Computed values

| Formula | Symmetry | System | Method | two-signed S(900 K) [uV/K] |
|---|---|---|---|---|
| TlGaTeS | Fmmm | temperature: 900, bands: hse06, doping: 19 | Boltzmann transport in two models of scattering (r2SCAN's bands fitted to HSE06's, with spin-orbit coupling) | 10 |
| ScSiTe3 | R-3 | temperature: 900, bands: hse06, doping: 19 | Boltzmann transport in two models of scattering (r2SCAN's bands fitted to HSE06's, with spin-orbit coupling) | -39 |